DFT results

We ran r2SCAN on the Ta2CoO7 (101) surface (I-4m2) and found that its surface energy is 0.89 J m-2.
When BiIn (Pnma) is calculated with r2SCAN+rVV10, the calculated band-gap energy is 0.00 eV.
We ran r2SCAN+rVV10 on BeGeW2Te6 (P1) and found that its density ρ is 7.57 g cm⁻³, its E_compound − E_competing phases is 44 meV per atom, its E_coh is 4.11 eV/atom and its total density of states (TDOS) at EF is 0.17 per eV per atom.
We ran r2SCAN on LiZnGe3 (Pmc21) and found that its net spin moment is 0.00 μ_B/atom.
When AlRhSr (P4/nmm) is calculated with r2SCAN, the density ρ is 4.37 g cm⁻³, the E_compound − E_competing phases is 13 meV per atom, the E_coh is 4.37 eV/atom and the total density of states (TDOS) at EF is 0.36 per eV per atom.
When Sc2GeSb2S8 (C2/m) is calculated with HSE06+D3, the net spin moment is 0.00 μ_B/atom.
When VY11B18O3 (P3m1) is calculated with r2SCAN, the volume per atom is 12.0 Å³ per atom.
When GaZnFe (C2/m) is calculated with r2SCAN, the largest atomic magnetic moment is 2.65 Bohr magnetons, the magnetic polarization J is 0.00 T, the absolute value of the spin polarization at EF is 0.00 % and the energetic preference for ferromagnetism over the lowest-lying alternative ordering is -86.6 meV per magnetic atom.
When Pt3SrH4 (Pm-3n) is calculated with a learned potential, on a structure that the potential relaxed and DFT didn't, the V_MLIP (MLIP-relaxed geometry, not DFT-relaxed) is 10.49 Å³ per atom, the energy of formation ΔEf from a machine-learned interatomic potential at the geometry optimized with that potential rather than DFT is -0.095 eV/atom and the energy relative to competing phases from a machine-learning potential, on a geometry optimized with the potential but not with DFT is 320 meV per atom.
When Cs4Sb2IBrCl10 (P4mm) is calculated with HSEsol, the calculated band-gap energy is 0.89 eV.
We ran r2SCAN+U on AlSc2FeCoO7 (P63mc) and found that its formation energy per atom is -2.89 eV/atom.
When VAlO3 (R-3) is calculated with r2SCAN+U, the volume per atom is 9.3 Å³ per atom.
When β-TeO2 (Pbca) is calculated with r2SCAN, the net spin moment is 0.00 μ_B/atom.
When ZnCuTmAs2 (P3m1) is calculated with r2SCAN, the volume per atom is 19.0 Å³ per atom.
When SnNi2Cd3O7 (R-3m) (start: HSE06) is calculated with G0W0 from HSE06, the G₀W₀(HSE06) fundamental gap is 2.20 eV, the smallest same-spin direct gap from G0W0 on top of HSE06 is 2.31 eV, the spin splitting of the conduction band edge (HSE06+G0W0) is 0.00 eV and the VBM spin splitting (G0W0, HSE06 starting point) is 0.00 eV.
When V2Nb3Ge (P21/m) is calculated with r2SCAN, the largest atomic magnetic moment is 1.04 Bohr magnetons, the magnetic polarization J is 0.00 T, the absolute value of the spin polarization at EF is 0.00 % and the energetic preference for ferromagnetism over the lowest-lying alternative ordering is -5 meV per magnetic atom.
We ran r2SCAN on In6B (P-3m1) and found that its volume per atom is 23.7 Å³ per atom.
We ran HSE06 on Re3HSe4 (P-1) and found that its calculated Eg^dir is 1.97 eV and its calculated Eg (with SOC) is 1.75 eV.
We ran r2SCAN on ZrGe7 (Imma) and found that its volume per atom is 22.1 Å³ per atom.
When TiMn2O4 (Imma) is calculated with r2SCAN+U, the calculated band-gap energy is 0.77 eV.
When LiAgSn2F10·2H2O (P1) is calculated with r2SCAN, the formation energy per atom is -2.12 eV/atom.
We ran r2SCAN+U on V2MoO5 (C2/c) and found that its formation energy per atom is -2.31 eV/atom.
When GaIr3MnTa2Ge2 (P3m1) is calculated with r2SCAN, the volume per atom is 17.6 Å³ per atom.
We ran r2SCAN+rVV10 on Ga2Co2Fe2NbZr (P-4m2) and found that its net spin moment is 0.00 μ_B/atom.
We ran r2SCAN+rVV10 on ZnBe2S3 (Cmc21) and found that its net spin moment is 0.00 μ_B/atom.
When Zn2CdTeSe2 (Cc) is calculated with r2SCAN+rVV10, the B0 is 56 GPa.
When Sr2NiIrO6 (C2/m) is calculated with r2SCAN+U, the volume per atom is 12.2 Å³ per atom.
We ran r2SCAN+U on Li10MnVO7 (P3m1) and found that its largest atomic magnetic moment is 4.28 Bohr magnetons, its magnetic polarization J is 0.00 T and its energetic preference for ferromagnetism over the lowest-lying alternative ordering is -73 meV per magnetic atom.
When W4HfO12 (P-1) is calculated with r2SCAN+U, the largest atomic magnetic moment is 0.41 Bohr magnetons, the magnetic polarization J is 0.00 T and the energetic preference for ferromagnetism over the lowest-lying alternative ordering is -13.2 meV per magnetic atom.
We ran r2SCAN+rVV10 on the Zn2HgMgTe4 (102) surface (I-4) and found that its surface energy is 0.39 J m-2.
When 1T-VSe2 (P-3m1) is calculated with r2SCAN+rVV10 (remark: the magnetic order is undecided), the largest atomic magnetic moment is 1.23 Bohr magnetons, the magnetic polarization J is 0.20 T, the absolute value of the spin polarization at EF is 83 % and the energetic preference for ferromagnetism over the lowest-lying alternative ordering is 3.2 meV per magnetic atom.
When BeSrRb2H6 (C2/m) is calculated with r2SCAN, the formation energy per atom is -0.38 eV/atom.